DFT results

1. ZrTi₂HfO₈ (P422, No. 89): PW91 (remark: doubtful: it includes the strain energy of another functional's geometry) energy of mixing from Hf3ZrO8 and Ti3ZrO8 in the P-42m structure -39.77 meV/atom
2. ZrTiHf₂O₈ (P4̄2m, No. 111): PW91 (remark: doubtful: it includes the strain energy of another functional's geometry) energy of mixing from Hf3ZrO8 and Ti3ZrO8 in the P-42m structure -29.00 meV/atom